* Ag₂HgSiTe₄ [I4̄2m, tetragonal]: DFT (r2SCAN) ΔHf -0.1 eV/atom